When Ca2YRh in Amm2 is calculated with r2SCAN+rVV10, the colour CIELAB (L*) is 77, the colour CIELAB (a*) is 2, the colour CIELAB (b*) is 5 and the colour CIELAB (C*) is 6.

When Sn2Au4MgSr in R-3m is calculated with r2SCAN, the colour CIELAB (L*) is 84, the colour CIELAB (a*) is 3, the colour CIELAB (b*) is 2 and the colour CIELAB (C*) is 3.

We ran r2SCAN on ZnPt2ScLa in I-4m2 and found that its colour CIELAB (L*) is 73, its colour CIELAB (a*) is 4, its colour CIELAB (b*) is 14 and its colour CIELAB (C*) is 14.

When ScPa2B6C3 in P6/mmm is calculated with r2SCAN, the colour CIELAB (L*) is 73, the colour CIELAB (a*) is 0.00, the colour CIELAB (b*) is 5 and the colour CIELAB (C*) is 5.

When Tl3AsPo3 in R3m is calculated with r2SCAN+rVV10, the colour CIELAB (L*) is 74, the colour CIELAB (a*) is -1, the colour CIELAB (b*) is -2 and the colour CIELAB (C*) is 2.

When Pr2Co2SiC in Immm is calculated with r2SCAN, the colour CIELAB (L*) is 77, the colour CIELAB (a*) is -3, the colour CIELAB (b*) is 10 and the colour CIELAB (C*) is 10.

When Ni3Co5 in I-4m2 is calculated with r2SCAN, the colour CIELAB (L*) is 82, the colour CIELAB (a*) is 3, the colour CIELAB (b*) is -1 and the colour CIELAB (C*) is 3.

We ran r2SCAN on Al2Mg6Ba in P4/mmm and found that its colour CIELAB (L*) is 87, its colour CIELAB (a*) is 2, its colour CIELAB (b*) is 0.00 and its colour CIELAB (C*) is 2.

When Rh7Zr4Ge6 in Im-3m is calculated with r2SCAN, the colour CIELAB (L*) is 79, the colour CIELAB (a*) is -5, the colour CIELAB (b*) is 3 and the colour CIELAB (C*) is 6.

We ran r2SCAN on Zn3Pt2RhY3 in P-62m and found that its colour CIELAB (L*) is 76, its colour CIELAB (a*) is 11, its colour CIELAB (b*) is 2 and its colour CIELAB (C*) is 11.

We ran r2SCAN on AlGaIrCa in C2/m and found that its colour CIELAB (L*) is 77, its colour CIELAB (a*) is 4, its colour CIELAB (b*) is 9 and its colour CIELAB (C*) is 10.

We ran r2SCAN on Hf6PdSn2 in P-62m and found that its colour CIELAB (L*) is 78, its colour CIELAB (a*) is 1, its colour CIELAB (b*) is 4 and its colour CIELAB (C*) is 4.

We ran r2SCAN+U on PdFe2Sr3O9 in P-3m1 and found that its colour CIELAB (L*) is 64, its colour CIELAB (a*) is -7, its colour CIELAB (b*) is 3 and its colour CIELAB (C*) is 8.

We ran r2SCAN on Ga6Ni5 in Immm and found that its colour CIELAB (L*) is 75, its colour CIELAB (a*) is -4, its colour CIELAB (b*) is 9 and its colour CIELAB (C*) is 10.

We ran r2SCAN+rVV10 on GaBa2AsN in P21/m and found that its colour CIELAB (L*) is 60, its colour CIELAB (a*) is 0.00, its colour CIELAB (b*) is -2 and its colour CIELAB (C*) is 2.

When Ca3Ga2Sn2 in C2/m is calculated with r2SCAN, the colour CIELAB (L*) is 76, the colour CIELAB (a*) is -4, the colour CIELAB (b*) is 1 and the colour CIELAB (C*) is 4.

We ran r2SCAN on Pd8PtAl2 in C2/m and found that its colour CIELAB (L*) is 84, its colour CIELAB (a*) is 0.00, its colour CIELAB (b*) is 4 and its colour CIELAB (C*) is 4.

We ran r2SCAN on Bi2Sc4O in I4/mmm and found that its colour CIELAB (L*) is 64, its colour CIELAB (a*) is -1, its colour CIELAB (b*) is -6 and its colour CIELAB (C*) is 6.

When Ca2PdPt4Ga3 in P-4m2 is calculated with r2SCAN, the colour CIELAB (L*) is 79, the colour CIELAB (a*) is 1, the colour CIELAB (b*) is 4 and the colour CIELAB (C*) is 4.

When Au4InGaBi2 in P2/m is calculated with r2SCAN, the colour CIELAB (L*) is 89, the colour CIELAB (a*) is 4, the colour CIELAB (b*) is 1 and the colour CIELAB (C*) is 4.

We ran r2SCAN+rVV10 on Bi2AlBa in Cmcm and found that its colour CIELAB (L*) is 75, its colour CIELAB (a*) is 0.00, its colour CIELAB (b*) is -1 and its colour CIELAB (C*) is 1.

We ran r2SCAN on AuSc3C in P-6 and found that its colour CIELAB (L*) is 72, its colour CIELAB (a*) is 3, its colour CIELAB (b*) is 1 and its colour CIELAB (C*) is 3.

When Sn2ZnPdCa in I-4m2 is calculated with r2SCAN, the colour CIELAB (L*) is 74, the colour CIELAB (a*) is -2, the colour CIELAB (b*) is -8 and the colour CIELAB (C*) is 9.

When NiTaB in P21/m is calculated with r2SCAN, the colour CIELAB (L*) is 78, the colour CIELAB (a*) is 0.00, the colour CIELAB (b*) is 2 and the colour CIELAB (C*) is 2.